Q: What does r2SCAN molecular dynamics give for the recoil ejection of W from the surface of initially clean W(110) surface with H at a coverage of 1.2 × 10¹⁴ cm⁻² (kick along the outward normal to the W atom, which has 10 W-W and 1 W-H bonds to the surface and lies 1.10 Å below the highest atom, 0.85 nm² cell at 0 K, one trajectory after a recoil of 11.1 eV)?
A: The normal component of the W kinetic energy after 16.19 fs is 9.86 eV, the normal component of the W kinetic energy after 31.59 fs is 8.34 eV, the normal component of the W kinetic energy after 49.19 fs is 6.65 eV, the normal component of the W kinetic energy after 71.19 fs is 4.67 eV, the normal component of the W kinetic energy after 95.39 fs is 3.15 eV and the normal component of the W kinetic energy after 125.19 fs is 2.02 eV.